According to rSCAN, Nb2PtCo3 in R-3m has a mean density of states in a window of roughly ±0.2 eV centred on EF of 1.397 states/eV per atom.